Calculated properties

1. ZrMnCoSn (F-43m, no. 216): r2SCAN heat of formation -0.09 eV atom⁻¹
2. ScFe3B2 (P6/mmm, no. 191): PBEsol heat of formation -0.48 eV atom⁻¹
3. SeS2 (P-3m1): r2SCAN+D3(BJ) heat of formation 0.25 eV atom⁻¹
4. rock-salt tin monosulfide (Fm-3m, no. 225): r2SCAN heat of formation -0.40 eV atom⁻¹ [lab value: SnS (Pnma): formation enthalpy = -100 kJ/mol, or -0.518 eV/atom (298 K)]
5. NaIn3As2S2 (P-4m2, no. 115): PET-MAD-S 1.6 (machine-learned potential) heat of formation -0.71 eV atom⁻¹
6. MnRh7 (Fm-3m, no. 225): PBEsol heat of formation -0.06 eV atom⁻¹
7. BaScRhO6 (P312, no. 149): r2SCAN (remark: doubtful) heat of formation -1.92 eV atom⁻¹
8. Fe2NiIrGe8 (Immm, no. 71): PBEsol heat of formation -0.09 eV atom⁻¹
9. CdPb4S4Se (R3m, no. 160): PBEsol heat of formation -0.54 eV atom⁻¹
10. MgInF5 (Immm, no. 71): AM05 heat of formation -2.94 eV atom⁻¹
11. Rb2IrBr5 (P4/mmm): LDA heat of formation -1.37 eV atom⁻¹
12. AgCd2GaO4 (Aem2, no. 39): PBEsol heat of formation -1.09 eV atom⁻¹
13. ScSbSeTe2 (R-3m, no. 166): mBEEF (remark: doubtful: it includes the strain energy of another functional's geometry) heat of formation -0.79 eV atom⁻¹
14. ordered AlTe0.5Se0.5 (P63mc, no. 186): PET-MAD-S 1.6+D3(BJ) (machine-learned potential) heat of formation -0.59 eV atom⁻¹
15. Al3P2Sb (Immm): HSE06 (remark: doubtful: it includes the strain energy of another functional's geometry) heat of formation -0.22 eV atom⁻¹
16. Sr2Co3Sb4 (P-4m2, no. 115): HSE06 (remark: doubtful: it includes the strain energy of another functional's geometry) heat of formation -0.42 eV atom⁻¹
17. Sc3In5 (Cmmm, no. 65): BEEF-vdW heat of formation -0.33 eV atom⁻¹
18. Ba2Cd2Sb2O (I4/mmm): revTPSS (remark: doubtful: it includes the strain energy of another functional's geometry) heat of formation -0.98 eV atom⁻¹
19. ordered W0.5Mo0.5S1.25Te0.75 (P3m1, no. 156): rev-vdW-DF2 heat of formation -0.63 eV atom⁻¹
20. Ba2BiI (R-3m, no. 166): PBEsol heat of formation -1.42 eV atom⁻¹
21. ordered YSi1.25Ge0.75 (C2, no. 5): r2SCAN heat of formation -0.56 eV atom⁻¹
22. TaSn3S8 (P-3m1, no. 164): rev-vdW-DF2 heat of formation -0.64 eV atom⁻¹
23. Ru3Co2Ni5 (R-3m, no. 166): MACE-MPA-0 (machine-learned potential) heat of formation 0.28 eV atom⁻¹
24. Ca2Cd4Zn3Ga (P-4m2, no. 115): PBEsol heat of formation -0.20 eV atom⁻¹